First-principles data

Q: What does r²SCAN give for Ba<sub>2</sub>MgAu<sub>6</sub>Si(11-20) surface (R-3m, rhombohedral) (6.7 Å thick film)?
A: The work function Φ is 4.05 eV.

Q: What does r2SCAN+D3(BJ) give for Sn<sub>3</sub>ZnO<sub>4</sub> (Amm2, orthorhombic)?
A: The heat of formation is -1.34 eV/atom.